First-principles data

When As3 Ba4 Mg4 O2 P1 (Amm2, #38) is calculated with GAM, the V/N is 24.9 Å^3/atom. When Ag1 Ga1 Te3 Zn1 (Cm, #8) is calculated with GGA-PBEsol, the V/N is 29.2 Å^3/atom.